Calculated properties

compound & system & theory & remark & Co 2p3/2 binding energy shift relative to the substrate peak [eV] & Co 2p3/2 XPS shift due to initial-state effects, measured from the substrate's own peak [eV] & ΔBE_final(Co 2p3/2) vs. substrate peak [eV] \\
\hline
bare Co(0001) & surface Co atom (bonded to 9 Co, and to Cl and In of the adsorbate; 0.1 Å above the adsorbate-free surface's top heavy atom) beside reacted InCl3 (split into In (on Co) and 3 × Cl (on Co)), coverage 1.19 per nm² & r2SCAN ΔSCF on r2SCAN+rVV10 geometries & its lab check passed, but had no case like this; other products may be lower; about the mean of a spin-split line & -0.13 & -0.19 & 0.06 \\